Simulation summary

With HSE06 hybrid DFT, we obtain for F_S in Bi2OS2 in P4/nmm, #129 (Wyckoff position 2c at (0.25, 0.25, 0.81)) an E(+/0) - E_VBM of 1.28 eV and an E_CBM - E(+/0) of 0.00 eV. With HSE06 hybrid DFT, we obtain for Al_Zn in NaZnP in P4/nmm, #129 an E(+/0) - E_VBM of 1.75 eV and an E_CBM - E(+/0) of 0.02 eV. Calculations on V_Ba in BaB2Se4 in Cccm, #66 with r2SCAN+rVV10 with HSE06 band edges yield an E(-/2-) - E_VBM of 0.86 eV and an E_CBM - E(-/2-) of 1.68 eV. Calculations on Cr_Y in YAuS2 in R-3m, #166 with HSE06 hybrid DFT yield an E(0/-) - E_VBM of 1.98 eV and an E_CBM - E(0/-) of 0.77 eV. Calculations on Li_Ca in Ba2CaTe3 in P-3m1, #164 with r2SCAN+rVV10 with HSE06 band edges (remark: further charges may be stable) yield an E(0/-) - E_VBM of 0.35 eV and an E_CBM - E(0/-) of 1.83 eV. With DD-RSH-CAM, we obtain for H on C's site in 4H-SiC in P63mc (site 2a at 0 0 0.19) an E(3+/+) - E_VBM of 1.00 eV, an E_CBM - E(3+/+) of 2.36 eV, an E(+/0) - E_VBM of 2.12 eV, an E_CBM - E(+/0) of 1.23 eV, an E(0/-) - E_VBM of 2.78 eV and an E_CBM - E(0/-) of 0.57 eV. Calculations on interstitial O in Mg3ZnO4 in Cm with r2SCAN with HSE06 band edges yield an E(+/0) - E_VBM of 0.89 eV, an E_CBM - E(+/0) of 3.43 eV, an E(0/-) - E_VBM of 2.94 eV, an E_CBM - E(0/-) of 1.38 eV, an E(-/2-) - E_VBM of 3.14 eV and an E_CBM - E(-/2-) of 1.18 eV. Calculations on Sn_In in Ba4In2Te2Se5 in P4/mbm, #127 with HSE06 hybrid DFT yield an E(+/0) - E_VBM of 1.54 eV, an E_CBM - E(+/0) of 1.13 eV, an E(0/-) - E_VBM of 1.69 eV and an E_CBM - E(0/-) of 0.98 eV. Calculations on S_Zn in cubic spinel zinc indium sulfide with DD-RSH-CAM yield an E(+/0) - E_VBM of 1.15 eV, an E_CBM - E(+/0) of 1.62 eV, an E(0/-) - E_VBM of 1.80 eV, an E_CBM - E(0/-) of 0.97 eV, an E(-/2-) - E_VBM of 2.23 eV and an E_CBM - E(-/2-) of 0.54 eV. Calculations on P_W in 2H-tungsten diselenide with r2SCAN+rVV10 with HSE06 band edges (remark: further charges may be stable) yield an E(0/-) - E_VBM of 0.51 eV and an E_CBM - E(0/-) of 0.99 eV. With HSE06 hybrid DFT, we obtain for N on Te's site in Cu2HgSnTe2Se2 in C2 an E(0/-) - E_VBM of 0.04 eV and an E_CBM - E(0/-) of 0.33 eV. Calculations on the (N_O + V_O) complex in alpha-alumina in R-3c, #167 with PBE0 yield an E(4+/3+) - E_VBM of 1.10 eV, an E(3+/2+) - E_VBM of 1.40 eV, an E(2+/+) - E_VBM of 2.28 eV, an E(+/0) - E_VBM of 4.47 eV and an E(0/-) - E_VBM of 5.04 eV. Calculations on Se on As's site in Ba2AsSe3Br in Pnma with r2SCAN+rVV10 with HSE06 band edges (remark: further charges may be stable) yield an E(+/0) - E_VBM of 1.18 eV, an E_CBM - E(+/0) of 1.41 eV, an E(0/-) - E_VBM of 1.32 eV, an E_CBM - E(0/-) of 1.27 eV, an E(-/3-) - E_VBM of 2.01 eV and an E_CBM - E(-/3-) of 0.58 eV. With r2SCAN+rVV10 with HSE06 band edges, we obtain for O_Sb in AgIn2SbTe2 in Cmc21, #36 (remark: further charges may be stable) an E(+/-) - E_VBM of 0.18 eV and an E_CBM - E(+/-) of 0.29 eV. Calculations on O_F in ZnPdF6 in R-3, #148 with r2SCAN with HSE06 band edges (remark: further charges may be stable) yield an E(+/0) - E_VBM of 1.23 eV and an E_CBM - E(+/0) of 2.64 eV. With HSE06 hybrid DFT, we obtain for O_i in Ag2CdO4 in I41/a, #88 an E(+/0) - E_VBM of 0.78 eV and an E_CBM - E(+/0) of 1.37 eV. Calculations on Cd_i in Cd3BeTe4 in P-43m, #215 with DD-RSH-CAM (remark: further charges may be stable) yield an E(2+/0) - E_VBM of 1.31 eV and an E_CBM - E(2+/0) of 1.14 eV. With HSE06 hybrid DFT, we obtain for Cr_Sb in Bi3SbO7 in P-1, #2 (Wyckoff position 1a (0, 0, 0)) an E(+/0) - E_VBM of 0.25 eV, an E_CBM - E(+/0) of 3.28 eV, an E(0/-) - E_VBM of 0.88 eV, an E_CBM - E(0/-) of 2.65 eV, an E(-/2-) - E_VBM of 1.31 eV and an E_CBM - E(-/2-) of 2.22 eV. With r2SCAN with HSE06 band edges, we obtain for K_Ba in Ba4Nb2TeO12 in R3m, #160 (Wyckoff position 3a (0, 0, 0.15)) (remark: further charges may be stable) an E(0/-) - E_VBM of 0.91 eV. With HSE06 hybrid DFT, we obtain for Sr_Ag in Ag4HgGe2S7 in Cc, #9 (Wyckoff position 4a (0, 0.11, 0)) an E(+/0) - E_VBM of 1.61 eV and an E_CBM - E(+/0) of 0.01 eV. With r2SCAN with HSE06 band edges, we obtain for interstitial Si in Lu2Si2O7 in C2/m (remark: further charges may be stable) an E(4+/2+) - E_VBM of 2.77 eV, an E_CBM - E(4+/2+) of 3.77 eV, an E(2+/+) - E_VBM of 3.96 eV, an E_CBM - E(2+/+) of 2.57 eV, an E(+/0) - E_VBM of 4.47 eV and an E_CBM - E(+/0) of 2.07 eV. With HSE06 hybrid DFT, we obtain for Sn on Sb's site in PtSiSb in Pbca an E(0/-) - E_VBM of 0.00 eV and an E_CBM - E(0/-) of 0.38 eV. With r2SCAN with HSE06 band edges, we obtain for N vacancy in CaCN2 in R-3m an E(+/0) - E_VBM of 3.68 eV, an E_CBM - E(+/0) of 1.13 eV, an E(0/-) - E_VBM of 4.29 eV and an E_CBM - E(0/-) of 0.53 eV. Calculations on Al on Hf's site next to Ta on Hf's site in HfZrO4 in Pc (an ordered alloy) with PBE0 (remark: some electrons of Al_Hf–Ta_Hf(-4) may be the host's own; Al_Hf–Ta_Hf(-4) may not be converged; some electrons of Al_Hf–Ta_Hf(-5) may be the host's own; Al_Hf–Ta_Hf(-5) may not be converged) yield an E(4-/5-) - E_VBM of 5.82 eV.